[MS-B86bl] Cu3Pb (I4/mmm, #139) (remark: doubtful: it includes the strain energy of another functional's geometry): heat of formation = 0.2 eV per atom